Simulation summary

palladium monogermanide (PdGe) in F$\bar{4}$3m
functional: PBEsol
remark: doubtful: it includes the strain energy of another functional's geometry
total-energy difference E − E_Pnma: 541.1 meV per atom

anatase TiO2 in I41/amd
functional: Buckingham (force field)
total-energy difference E − E_Pnma: -242.9 meV per atom

CrP in P-6m2
functional: r2SCAN
remark: doubtful: it includes the strain energy of another functional's geometry
total-energy difference E − E_Pnma: 36.98 meV per atom

germanium monosulfide (GeS) in F$\bar{4}$3m
functional: PET-OMat-S (machine-learned potential)
remark: doubtful: it includes the strain energy of another functional's geometry
total-energy difference E − E_Pnma: 269.6 meV per atom

platinum silicide (PtSi) in F$\bar{4}$3m
functional: r2SCAN
remark: doubtful: it includes the strain energy of another functional's geometry
total-energy difference E − E_Pnma: 261.4 meV per atom

hafnium monosilicide (HfSi) in Fm$\bar{3}$m
functional: optB88-vdW
remark: doubtful: it includes the strain energy of another functional's geometry
total-energy difference E − E_Pnma: 186.2 meV per atom

B20 nickel monosilicide in P2$_1$3
functional: PBEsol
remark: doubtful: it includes the strain energy of another functional's geometry
total-energy difference E − E_Pnma: 86.87 meV per atom

calcium fluoride (CaF$_2$) in Pmc2$_1$
functional: LDA
remark: doubtful: it includes the strain energy of another functional's geometry
total-energy difference E − E_Pnma: 177.8 meV per atom